First-principles data

Q: What does r2SCAN give for a B-vacancy complex (VSi–BSi) in diamond cubic Si (charge 0, Cs symmetry)?
A: The mean distance from B to 3 Si neighbours (for the defect's B, 64-site cell, one k-point) is 2.038 Å and the net spin moment is 1 μB.